DFT results

Compound  System  Theory  Remark  Result
amorphous InGaZnO4 of low density (5.53 g/cm³)  O atom (bonded to 3 In; 3.85 Å from the defect) at interstitial H (charge -1; as H on metal; nearest metals Ga at 1.6 Å, Zn at 1.7 Å, Ga at 3.1 Å, Ga at 3.1 Å and Ga at 3.1 Å)  HSE06 on r2SCAN geometries  such values missed their lab check; a learned potential made the glass; usually not the lowest form at this charge  NQCC C_Q for ¹⁷O 2.70 MHz
amorphous In-Ga-Zn-O (In:Ga:Zn = 4:1:1)  O atom (bonded to 1 In and 2 Ga; 3.12 Å from the defect) at interstitial H (charge +1; as a hydroxyl; nearest metals Ga at 2.5 Å, In at 2.5 Å, In at 2.5 Å, Zn at 2.7 Å and In at 3.3 Å)  r2SCAN meta-GGA  such values missed their lab check; a learned potential made the glass; the sign means little, as η is near 1  NQCC C_Q for ¹⁷O 4.37 MHz; EFG asymmetry parameter η 0.91